Computed values

[rev-vdW-DF2 on r2SCAN+rVV10 geometries] glassy LaAlO3, one Ne atom (remark: not checked against measurements; a learned potential made the glass; in some cells the top is approximate, as no saddle converged, or a structure isn't fully relaxed, or a lower site may be missing): barrier to diffusion (highest point of the easiest path through the glass, relative to the lowest site, median over 5 cells) = 1.57 eV